Crystal	Symmetry	Case	Functional	Formation energy with the Fermi level at midgap [eV]
Dion–Jacobson Ta<sub>3</sub>Ba<sub>2</sub>CsO<sub>10</sub>	-	H<sub>i</sub> defect, in the growth that favours it most	r2SCAN with HSE06 band edges	-0.51
c-Zr3N4	I-43d	Ta on Zr's site, in equilibrium with the phases into which the crystal would decompose	r2SCAN with HSE06 band edges	0.33